DFT results

compound	system	functional	remark	log₁₀ of uptake rate on TiN(100) over Si₃N₄ (lower limit, 250 °C)	log₁₀ of uptake rate on TiN(100) over Si₃N₄ (lower limit, 350 °C)	upper limit of the common logarithm of the ratio of the uptake rate on the (100) surface of TiN to that on Si₃N₄ at 250 °C	upper limit of the common logarithm of the ratio of the uptake rate on the (100) surface of TiN to that on Si₃N₄ at 350 °C
bare TiN(100) substrate compared with an amorphous Si₃N₄ substrate exposing 4.3 NH₂ and 4.3 NH sites per nm²	initial uptake of TiCl4 after the inhibitor acetic acid (100 Pa; a layer with a one-molecule gap in each cell wherever it stays), precursor at 10 Pa	transition-state theory on r2SCAN+rVV10 (no better than guessing on published processes)	this method missed its lab check on sticking probabilities; first steps on ideal surfaces, not a film's selectivity; one patch of a glass that a learned potential made; the limits are for a further step that takes 1 s or no time; the slab has a lower form; this approach missed its lab check on selectivity; uptake on TiN(100) is rough	-2.9	-2.4	2.5	2.8